Calculated properties

short-circuited Pt(111)/Hf0.5Zr0.5O2(111)/Pt(111) capacitor with the film in the ferroelectric Pca2_1 phase, 6 cation planes thick, ordered alloy, fcc Pt strained to fit the film, abrupt single-domain model, polarization counted from cubic fluorite, with 1/2 H added for each outermost cation at its top interface, polarized toward the top interface, planes counted from the interface that the polarization points away from
functional: r2SCAN+rVV10
remark: not checked against measurements; an electrode reconstructed
out-of-plane polar cation-anion offset in cation plane 1: 0.12 Å
out-of-plane polar cation-anion offset in cation plane 2: 0.16 Å
out-of-plane polar cation-anion offset in cation plane 3: 0.16 Å
out-of-plane polar cation-anion offset in cation plane 4: 0.16 Å
out-of-plane polar cation-anion offset in cation plane 5: 0.16 Å
out-of-plane polar cation-anion offset in cation plane 6: 0.25 Å